[r²SCAN] amorphous indium gallium zinc oxide with an atomic ratio of In:Ga:Zn = 1:2:1, Zn atom (bonded to 4 O; 3.92 Å from the defect) at an O vacancy (charge +2; the missing O was bonded to 1 In, 1 Ga and 1 Zn; nearest metals Zn at 2.5 Å, In at 2.8 Å, Ga at 2.9 Å, Ga at 3.2 Å and Zn at 3.3 Å) (remark: such values missed their lab check; a learned potential made the glass; the sign means little, as η is near 1): quadrupole coupling C_Q of ⁶⁷Zn = -18.8 MHz, field-gradient asymmetry η = 0.91
[HSE06 on r²SCAN geometries] amorphous InZnO_x (In/Zn = 1/1), Zn atom (bonded to 4 O; 3.83 Å from the defect) at interstitial H (charge +1; as a hydroxyl; nearest metals In at 2.6 Å, In at 2.6 Å, In at 2.8 Å, Zn at 2.9 Å and Zn at 3.1 Å) (remark: such values missed their lab check; a learned potential made the glass): quadrupole coupling C_Q of ⁶⁷Zn = 34.6 MHz
[r²SCAN] amorphous GaZnO_x (Ga/Zn = 1/1), Zn atom (neighbours O at 1.91, 1.98, 2.00 and 2.04 Å; nearest metal Ga at 3.11 Å; 2.27 Å from the defect) at interstitial H (charge +1; as a hydroxyl; nearest metals Zn at 2.3 Å, Ga at 2.3 Å, Zn at 2.4 Å, Ga at 2.6 Å and Ga at 2.6 Å) (remark: such values missed their lab check; a learned potential made the glass): quadrupole coupling C_Q of ⁶⁷Zn = -22.1 MHz, field-gradient asymmetry η = 0.21
[r²SCAN] amorphous indium gallium zinc oxide with an atomic ratio of In:Ga:Zn = 1:1:2, Zn atom (bonded to 4 O; 3.35 Å from the defect) at interstitial H (charge -1; as a hydroxyl; nearest metals Zn at 2.5 Å, Ga at 2.5 Å, Zn at 2.6 Å, Ga at 2.7 Å and Zn at 2.8 Å) (remark: such values missed their lab check; a learned potential made the glass; metals trap two of the electrons, and in HSE06 such forms are almost never as stable as charge +1; includes a lasting rearrangement of the glass): quadrupole coupling C_Q of ⁶⁷Zn = -20.1 MHz, field-gradient asymmetry η = 0.65